At the r²SCAN+SOC level, RbKSb2S4 (C2) (+1.6% biaxial strain in the (001) plane) shows a calculated bandgap of 1.93 eV.
According to LAK, Li4NI (R-3m) (on the lattice of Li4NBr) has a calculated bandgap of 2.29 eV.
According to r²SCAN0, BiAsO4 (I41/a, #88) (-1.5% biaxial strain in the (110) plane) has a calculated bandgap of 5.38 eV.
According to evGW@r²SCAN, AgCu3Cl4 (I-42m, #121) (-1.6% biaxial strain in the (001) plane) has a calculated bandgap of 2.18 eV.
At the HISS level, BaAgZn2 (R3m) shows a calculated bandgap of 0.00 eV.
According to HSE06, Ga4InP2As3 (R3m, #160) (at 1 GPa) has a calculated bandgap of 1.50 eV.
At the r²SCAN+D3(BJ)-ATM level, Ti2SrBaN4 (I-4, #82) shows a calculated bandgap of 2.45 eV.
At the HSE06 level, epsilon1-Cu3Ge (Pmmn, #59) (+1.5% biaxial strain in the (001) plane, other dimensions held) shows a calculated bandgap of 0.00 eV.
According to HSE06, PdTi2Sb3 (P-4m2, #115) (on the lattice of Hf2PdSb3) has a calculated bandgap of 0.00 eV.
At the HSE06 level, AlNi2AgO4 (I-42m, #121) (-1.2% biaxial strain in the (110) plane) shows a calculated bandgap of 2.12 eV.
At the DD-RSH-CAM level, AsOF (P-1) shows a calculated bandgap of 6.45 eV.
At the rVV10+SOC level, AuCrSe4 (P2/m, #10) shows a calculated bandgap of 0.00 eV.
According to HSE06, Au3Ru (P-6m2, #187) has a calculated bandgap of 0.00 eV.
At the HSE06 level, RhLaP (I41md, #109) shows a calculated bandgap of 0.00 eV. Measurements on it find a band gap of 0 eV (a metal, no gap).
According to WC, Ti2K2O5 (C2/m, #12) has a calculated bandgap of 3.34 eV.
According to r2SCAN, SrPdSb (P-6m2) (+3% uniaxial strain along [1-100], other dimensions held) has a calculated bandgap of 0.00 eV.